DFT results

compound; system; theory; remark; result
amorphous InGaZnO4; "Zn atom (with a share of the trapped electrons; neighbours O at 1.97, 2.01 and 2.14 Å; nearest metal Ga at 2.49 Å; 1.62 Å from the defect) at an O vacancy holding one H (charge -1; as H on metal; the missing O was bonded to 2 Ga and 1 Zn; nearest metals Ga at 1.6 Å, Zn at 1.6 Å, Ga at 1.9 Å, Zn at 3.6 Å and Ga at 3.8 Å)"; r²SCAN ΔSCF; "not checked against measurements; a learned potential made the glass; metals trap two of the electrons, and in HSE06 such forms are almost never as stable as charge +1; includes a lasting rearrangement of the glass; without the cell's charged background, about 0.2 eV higher per unit of positive charge"; zinc 2p core-level binding energy minus its mean value in the film without defects 0.02 eV
amorphous In-Zn oxide (In:Zn = 1:3); "metal with a share of the trapped electrons at interstitial H (charge -1; with two electrons trapped on metals)"; r²SCAN ΔSCF; "not checked against measurements; a learned potential made the glass; without the cell's charged background, about 0.2 eV higher per unit of positive charge; most sites may ionize in a larger cell; some sites include a lasting rearrangement of the glass; most sites are probably less stable than at charge +1"; "Zn 2p BE shift vs. the defect-free film's Zn mean (lowest of 9 Zn sites) -0.64 eV; XPS binding-energy shift of Zn 2p from the zinc average in the defect-free film (highest value among 9 sites where the probed atom is Zn) 0.12 eV"